Computed values

PtNi5Al6 [Pmmm], neutral Al vacancy (next to 6 Al and 8 Ni), 24-atom cell, from the pure elements | DFT (LDA) (remark: doubtful: it includes the strain energy of another functional's geometry) | formation energy E_f: 3.22 eV
Mn₃Ge [No. 223] | DFT (r2SCAN) (remark: doubtful) | cell volume per atom: 14.9 Å3/atom
Ca₂La₂Ru [No. 123], neutral Ca-site vacancy (12-fold site), 30-site supercell | DFT (r2SCAN) | average DOS within approximately ±0.4 eV of the Fermi level: 0.933 states/eV per atom
Ta₄Mn [No. 87] | DFT (PBEsol) | C33: 324.7 GPa | C44: 65.84 GPa | ν_VRH: 0.366 | longitudinal wave speed c_L in a polycrystal: 4.402 km/s | transverse wave speed c_T in a polycrystalline solid: 2.021 km/s | θ_D from the mean sound velocity: 267.9 K
MgCd2Hg2S5 [I-4m2], Sb substituting for Mg, 1 in 5 | DFT (r2SCAN) | unit-cell parameter a: 4.183 angstrom | cell length c: 29.23 angstrom | average bond length at the dopant site (4 nearest neighbors): 2.658 angstrom | ΔV_atom/V_atom: 2.052 %
Ag5PO4Te [P4/nmm], Bi substituting for Te, 1 in 4 | PET-OMAD-S (machine-learned potential) | substitution energy: 0.66 eV
SrRuPF (100) surface [No. 129], thickness t = 10.0 Å | DFT (r2SCAN) | mean distance to the closest neighbouring atom: 2.350 angstrom | film thickness (nucleus to nucleus): 8.213 angstrom | smallest interatomic separation: 2.254 angstrom
ordered InP₀.₄Sb₀.₆ [No. 8], neutral Sb antisite on the In site (site 3 of 5), 40-site supercell | mBEEF | theoretical highest occupied to lowest unoccupied eigenvalue gap: 0.000 eV
LiAlH4 [I41/a] | hybrid DFT (HSE06) | theoretical lowest direct bandgap: 5.038 eV
Ir₂CoZn, (100) thin film, ~9 Å thick, outermost Co replaced by Ni | optPBE-vdW | average DOS within approximately ±0.2 eV of the Fermi level: 1.063 states/eV per atom | spin polarization P close to the Fermi level: -12.82 % | highest spin magnetic moment among all atomic sites: 0.725 μ_B
La₂CrAl₃ (101̄0) surface [No. 194], thickness t = 9.9 Å | DFT (PBEsol) | E_vac − E_F: 2.85 eV
scheelite-type SrMoO₄ [No. 88], Ga-for-Mo substitution, substituted fraction x = 1/4 | hybrid DFT (HSE06) | theoretical largest E_g near the Fermi energy: 2.476 eV | theoretical highest occupied to lowest unoccupied eigenvalue gap: 0.508 eV | total spin magnetic moment of the cell: 3 μ_B | highest spin magnetic moment among all atomic sites: 0.654 μ_B
Ir₄Cu₃O₁₂ [No. 204], neutral Ir self-interstitial, 38-atom host supercell, chemical potentials taken from the elemental phases | r2SCAN+rVV10 | formation energy E_f: 3.03 eV
MgSn₇O₈ [No. 107], Bi-for-Sn substitution (site 4 of 7), substituted fraction x = 1/14 | PBEsol+D3 (remark: doubtful: it includes the strain energy of another functional's geometry) | substitution energy: 0.98 eV
zinc-blende HgSe [No. 216], Al-for-Hg substitution, substituted fraction x = 1/16 | hybrid DFT (HSE06) | theoretical highest occupied to lowest unoccupied eigenvalue gap: 0.000 eV
Sc₃ZnN [No. 74], neutral Zn antisite on the N site, 30-atom host supercell, chemical potentials taken from the elemental phases | DFT (r2SCAN) | formation energy E_f: 8.38 eV